Calculated properties

Q: What does r2SCAN meta-GGA give for Mg5Ag4 (space group P63/mcm)?
A: The avg. Bader vol. (Mg) is 6.8 Å^3 and the avg. Bader vol. (Ag) is 33.6 Å^3.

Task: estimate the r2SCAN meta-GGA result for Mo3RuB3 (space group Cmcm).
Answer: Mo 4d contribution to N(E_F) in states per eV per Mo atom 0.84, Ru 4d contribution to N(E_F) in states per eV per Ru atom 0.89 and B 2p contribution to N(E_F) in states per eV per B atom 0.082